Calculations on Os on In's site in bixbyite In2O3 in Ia-3 (charge +3, spin 1, on the In site with 6 O at a mean 2.19 Å, about C2 symmetry, nucleus: In with 6 O at 2.13 to 2.41 Å, 3.43 Å from the atom with the most spin, mean of 2 alike) with r2SCAN on HSE06 geometries (remark: the isotropic part lacks core polarization) yield an isotropic ¹¹⁵In hyperfine coupling a of 56.4 MHz and an axial ¹¹⁵In hyperfine coupling b (A∥ = a + 2b) of 1.96 MHz.